{"formula": "InGa3AsSb3", "sg": "Pmm2", "xc": "DFT-PBEsol", "atomic volume [Å³/atom]": 28.5}